Simulation summary

ωB97M-V//r2SCAN+rVV10 predicts that the reaction O-H* + TaCl5 → O-TaCl4* + HCl on amorphous SiO2 film surface with an areal OH density of 4.1/nm² (slab cell with a surface area of 1.45 nm²) (remark: r2SCAN+rVV10 missed its lab check on barriers; a lower path may exist; one patch of a glass that a learned potential made; the saddle may be that of another motion; the slab has a lower form) has an activation barrier relative to the adsorbed state of 0.75 eV and an apparent barrier (transition state vs. separated reactants) of -0.50 eV.
HSE06-D3(BJ)//r2SCAN+rVV10 with a ωB97M-V cluster correction gives the reaction AsH2C(CH3)3(g) → AsHC(CH3)3* + H* (dissociative adsorption) at the two atoms of one dimer (bare Si and bare Si) on otherwise H-terminated Si(001)-(2×1) (lateral cell area of 2.36 nm²) (remark: r2SCAN+rVV10 missed its lab check on barriers) an Ea from the adsorbed state of 0.71 eV, an apparent activation energy (TS relative to the separated reactants) of -0.64 eV and a barrier for the reverse reaction of 2.20 eV.